CaSnF₆(011̄2) covered by Ag(111) was studied in r²SCAN+rVV10 with HSE06 band edges (remark: this method failed a lab check: a barrier's change between two metals on one substrate), where its electron barrier height equals 0.943 eV and its hole barrier height equals 7.03 eV.
Within r²SCAN+rVV10 with HSE06 band edges, C2/m CuAl(001) on Fm-3m MgO(100) (remark: this method failed a lab check: a barrier's change between two metals on one substrate) is found to have an electron barrier height of 3.07 eV and a hole barrier height of 3.62 eV.
CaO(100) covered by LiPb(112̄0) was studied in r²SCAN+rVV10 with HSE06 band edges (remark: this method failed a lab check: a barrier's change between two metals on one substrate), where its electron barrier height equals 1.53 eV and its hole barrier height equals 3.78 eV.
MgCl₂(0001) covered by AcH₂(111) was studied in r²SCAN+rVV10 with HSE06 band edges (remark: this method failed a lab check: a barrier's change between two metals on one substrate), where its electron barrier height equals 0.00726 eV and its hole barrier height equals 6.99 eV.
PtSe₂ monolayer on a TaN(100) electrode was studied in r²SCAN+rVV10 with HSE06 band edges (remark: the sheet didn't stay whole; this method failed a lab check: a barrier's change between two contacts, against spectra), where its electron barrier height equals 0.835 eV and its hole barrier height equals 0.906 eV.
Within r²SCAN+rVV10 with HSE06 band edges, antimonene monolayer on a Ta₂Se electrode (remark: this method failed a lab check: a barrier's change between two contacts, against spectra) is found to have an electron barrier height of 0.545 eV and a hole barrier height of 0.924 eV.
Re(0001)/TiO₂(101) (rutile type) was studied in r²SCAN+rVV10 with HSE06 band edges, where its electron barrier height equals 0.597 eV.
Within r²SCAN+rVV10 with HSE06 band edges, WSSe monolayer (Se side down) on a PtTe₂ electrode (remark: this method failed a lab check: a barrier's change between two contacts, against spectra) is found to have an electron barrier height of 1.05 eV and a hole barrier height of 0.883 eV.
K₃Sb(0001) covered by CaAg(010), lattice match 4 was studied in r²SCAN+rVV10 with HSE06 band edges (remark: this method failed a lab check: a barrier's change between two metals on one substrate), where its electron barrier height equals -0.393 eV and its hole barrier height equals 1.26 eV.
Within r²SCAN+rVV10 with HSE06 band edges, Ca₃WO₆(010) covered by RuO₂(100) (remark: this method failed a lab check: a barrier's change between two metals on one substrate) is found to have an electron barrier height of 1.73 eV and a hole barrier height of 2.89 eV.
TiAl(101)/Al₂O₃(100) (β-gallia type) was studied in r²SCAN+rVV10 with HSE06 band edges, where its electron barrier height equals 2.36 eV.
P63/mcm Mn5Ge3(0001) on P63/mmc InSe(0001) was studied in r²SCAN+rVV10 with HSE06 band edges (remark: this method failed a lab check: a barrier's change between two metals on one substrate), where its electron barrier height equals 0.656 eV and its hole barrier height equals 0.466 eV.